First-principles data

amorphous SiO2 with 4.1 OH per nm², reaction O-H* + Ru(acac)3 → O-Ru(acac)2* + Hacac (Ru(acac)3 = tris(acetylacetonato)ruthenium) at a full inhibitor layer of (dimethylamino)trimethylsilane (bound by SiMe3(NMe2) + H* → SiC3H9* + C2H7N; 2.8 per nm²), less one molecule per cell,, 1.45 nm² cell, gas at 10 Pa; transition-state theory on rev-vdW-DF2//r2SCAN+rVV10 (remark: not checked against measurements; from a constrained structure, not a true saddle; one patch of a glass that a learned potential made; the slab has a lower form; the top may be a constrained point on the way into the layer; with estimated vibrations); log10 of the reaction probability at 250 °C -20.5